Simulation summary

DFT (r2SCAN) predicts that ZrSiC2 in P3m1 has a theoretical Eg of 0.99 eV.